We ran MS-PBEl on an ultrathin sheet of monoclinic TaNi2S3 in P21/m, No. 11 (1L) and found that its density of states N(E) averaged over approximately E_F ± 0.2 eV is 0.724 states/eV per atom.

We ran HSE06 on Cd substituting for Ga in MgGa in P-1 (1 in 16) and found that its density of states N(E) averaged over approximately E_F ± 0.4 eV is 0.283 states/eV per atom.

When monoclinic Hf2ZrPt2Se10 in Cm, No. 8 is calculated with PET-MAD-S 1.6+D3(BJ) (machine-learned potential), the shear modulus (VRH average) is 16.10 GPa, the modulus of elasticity (Hill average) is 40.51 GPa, the ω_max(Γ) of the simulation cell is 244.7 cm-1, the mixing energy relative to Hf3Pt2Se10 and Zr3Pt2Se10 in the C2/m structure is -0.869 meV atom⁻¹ and the ν_VRH is 0.258.

We ran HSE06+D3 on an ultrathin sheet of monoclinic GaCl in C2/m, No. 12 (3-layer) and found that its theoretical lowest direct bandgap is 1.475 eV and its harmonic average of the effective mass of holes over crystal directions is 0.141 mₑ.